zinc blende indium monophosphide [#216], Cd_In-V_P associate, charge +2, atom: P with 1 Cd at 2.48 Å and 3 In at 2.53 to 2.57 Å, 2.5 Å from the defect / r2SCAN ΔSCF (remark: such values missed their lab check, which had only other elements; one k-point can split like atoms by about 0.3 eV) / EB(P 2p) − EB(P 2p, perfect crystal): 0.24 eV / initial-state term of ΔEB(P 2p) (defective minus perfect crystal): 0.22 eV / screening contribution to the P 2p binding-energy shift with respect to the pristine crystal: 0.02 eV